Calculated properties

When the (11-20) surface of InGaAl2P4 [R3m] (7.9 Å film) is calculated with DFT-PBE, the electron affinity is 4.28 eV.
We ran DFT (LDA) on a sheet of Sb4S3Se3 and found that its electron affinity is 4.74 eV.